Formula & Symmetry & System & Functional & Remark & Result \\
\hline
hydrolytic cleavage of the silicon–oxygen bond of the SiO2 model compound Si(OSiH3)F2-OSiH3 by H2O in an aqueous medium & - & 1 additional explicit water molecule(s), neat water, associative pathway & PBE0-D3(BJ)/SMD//B3LYP-D4 & this method missed its lab check & Gibbs energy of the reactant complex relative to the separated reactants (25 °C) 24.1 kJ/mol; Gibbs energy of the first transition state relative to the separated reactants (Si-O forms, 25 °C) 39.6 kJ/mol; Gibbs energy of the first intermediate relative to the separated reactants (adduct, 25 °C) 35.4 kJ/mol; Gibbs energy of the second transition state relative to the separated reactants (2 H transfers, 25 °C) 70.8 kJ/mol; Gibbs energy of the second intermediate relative to the separated reactants (adduct, 25 °C) 46.7 kJ/mol; Gibbs energy of the third transition state relative to the separated reactants (Si-O breaks, 25 °C) 48.3 kJ/mol \\
β-Si3N4 & - & Mg at the Si position next to C at the N position, charge 0, spin 1/2, on the N site with 3 Si at a mean 1.73 Å, about C1 symmetry, nucleus: N with 3 Si at 1.73 to 1.74 Å, 2.75 Å from the atom with the most spin & PBEsol on HSE06 geometries & - & isotropic ¹⁴N hyperfine coupling a 8.64 MHz; axial ¹⁴N hyperfine coupling b (A∥ = a + 2b) 3.24 MHz; quadrupole coupling eQVzz/h of ¹⁴N -1.92 MHz; net spin on the atom (in its Voronoi cell) 0.063 electrons \\
YAG (Y3Al5O12) & Ia-3d & Cd on Al's site, on the 16a site with 6 O neighbours at a mean 1.92 Å & r²SCAN & - & Bader charge of the Cd atom (defect charge -1) 1.31 e \\
reaction 7 Al(CH3CH(CH2)CH3)3(g) + 2 Ni(CH2CHCH2)Cp(g) → Ni2Al3(s) + 2 Al(CH3CH(CH2)CH3)2(CH2CHCH2)(g) + 2 AlCp(g) + 17 CH3C(CH2)CH3(g) + 17/2 H2(g) & - & - & RPBE//rev-vdW-DF2 & this method missed its lab check, putting depositions too far uphill & electronic reaction energy 5.41 eV; reaction free energy with each gas at 1 bar (200 °C) -11.40 eV; reaction free energy with each gas at 1 bar (300 °C) -14.38 eV; reaction free energy with each gas at 1 bar (400 °C) -17.38 eV \\
clean (10-10) face of ZnO in the wurtzite structure & - & etch step CF3I(g) → CF3 (on 1 O) + I (on 2 Zn) (CF3I breaking its C-I bond), supercell cross-section 1.34 nm² & transition-state theory on r2SCAN+rVV10 & not checked against measurements & log10 of the rate of crossing the barrier in s⁻¹ (from the gas at 1 Torr, per free site, 250 °C) -5.3; log10 of the rate of crossing the barrier in s⁻¹ (from the gas at 1 Torr, per free site, 600 °C) -2.5; log10 of the rate constant of crossing the barrier in s⁻¹ (from the adsorbed state, 25 °C) -13.4; log10 of the rate constant of crossing the barrier in s⁻¹ (from the adsorbed state, 250 °C) -2.2; log10 of the rate constant of crossing the barrier in s⁻¹ (from the adsorbed state, 600 °C) 3.7 \\
grain boundary diffusion of S in bcc Mo along the Σ5(310)[001] symmetric tilt boundary & - & - & r²SCAN & this method missed its lab check & migration barrier of the S interstitial or interstitialcy (along [001]) 1.34 eV; migration barrier of the S interstitial or interstitialcy (along [1-30]) 1.34 eV \\
SiH3SiHSiH3–H bond-breaking step Si3H8* → SiH3SiHSiH3* + H* on Ni-terminated δ-Ni2Si(100) (b < a < c) with 13.4 Si nm⁻² preadsorbed & - & cell cross-section 1.05 nm^2 & harmonic transition-state theory on r2SCAN+rVV10//rev-vdW-DF2 & the same calculation in rev-vdW-DF2 missed its lab check on clean surfaces' barriers & log10 of the forward rate constant in s⁻¹ (200 °C) 9.8; log10 of the forward rate constant in s⁻¹ (300 °C) 10.2; log10 of the forward rate constant in s⁻¹ (400 °C) 10.6; log10 of the reaction probability per collision from the gas (300 °C) -1.4 \\
gaseous SiFCl3 & - & name: trichlorofluorosilane & binary-encounter-Bethe (BEB) theory on G0W0 levels//ωB97X-D3(BJ) & not checked against measurements & total electron-impact ionization cross section at 200 eV 9.98 Å²; total electron-impact ionization cross section at 500 eV 5.88 Å²; total electron-impact ionization cross section at 1000 eV 3.56 Å² \\
indium zinc oxide (amorphous, 1 In per 1 Zn) & - & Zn atom (bonded to 4 O; 2.82 Å from the defect) at an O vacancy holding one H (charge -1; as H on metal; the missing O was bonded to 3 In; nearest metals In at 2.1 Å, In at 2.2 Å, In at 2.3 Å, Zn at 3.1 Å and Zn at 3.2 Å) & HSE06 on r2SCAN geometries & such values missed their lab check; a learned potential made the glass; it may ionize in a larger cell; metals trap two of the electrons, and in HSE06 such forms are almost never as stable as charge +1 & quadrupole coupling C_Q of ⁶⁷Zn 22.1 MHz \\
rhombohedral Bi2Se3 & - & I at the Se position, Wyckoff position 6c, coordinated by 3 Bi at an average distance of 2.85 Å & DD-RSH-CAM + a hydrogenic model with r2SCAN's band mass & spin-orbit coupling matters here, and is left out; this method missed its lab check & transition level above valence band (+1/0) 0.75 eV; transition level below conduction band (+1/0) 0.00 eV \\
the gas-phase protolysis Ir(acac)(CO)2 + (CH3)3CNH2 → Ir((CH3)3CNH)(CO)2 + Hacac & - & Hacac: acetylacetone (enol), acac: acetylacetonate & collision-limit rate theory on PW6B95-D3(BJ)//ωB97X-D3(BJ) & the same calculation in ωB97M-V missed its lab check on rates; no saddle was found, and the real rate may be far lower & log10 of an upper bound on the rate constant in cm³ molecule⁻¹ s⁻¹ (100 °C, high-pressure limit) -25.4; log10 of an upper bound on the rate constant in cm³ molecule⁻¹ s⁻¹ (200 °C, high-pressure limit) -21.8; log10 of an upper bound on the rate constant in cm³ molecule⁻¹ s⁻¹ (300 °C, high-pressure limit) -19.5; log10 of an upper bound on the rate constant in cm³ molecule⁻¹ s⁻¹ (400 °C, high-pressure limit) -17.8 \\
gaseous Sc(allyl)3 & - & name: tris(allyl)scandium & r2SCAN-D4//ωB97X-D3(BJ) & not checked against measurements & vertical ionization energy 7.10 eV; adiabatic ionization energy 7.00 eV; adiabatic electron affinity 0.57 eV; anion vertical detachment energy 0.71 eV \\
Si & P63/mmc, No. 194 & hexagonal-diamond structure, in shear on (0001) along [1-100], other stresses relaxed & r²SCAN & not checked against measurements & engineering shear strain at the peak stress 28 % \\
α-cristobalite SiO2 (101) slab, NH2 coverage 4.9 nm⁻² & - & etch step (*O)3Si(NH2) + HF(g) → (*O)3SiF + NH3(g) (HF replacing NH2), supercell cross-section 1.63 nm² & r2SCAN+rVV10 & the surface is metastable, as it has a lower form & calculated gap of the thin slab with its surface states (before the step) 5.43 eV; calculated gap of the thin slab with its surface states (after the step, with any gaseous product gone) 5.24 eV \\
gaseous SeCl(OtBu) & - & name: (tert-butoxo)chloroselenium & binary-encounter-Bethe (BEB) theory on G0W0 levels//ωB97X-D3(BJ) & not checked against measurements & electron energy at the peak of the ionization cross section 72 eV \\
zincblende GaAs & F-43m, No. 216 & S at the As position next to O at the As position, charge +1, spin 1/2, about Cs symmetry, nucleus: Ga with 2 As at 2.48 Å and 1 S at 2.50 Å, with the most spin & r2SCAN on HSE06 geometries & this charge is never the stable one & net spin on the atom (in its Voronoi cell) 0.413 electrons \\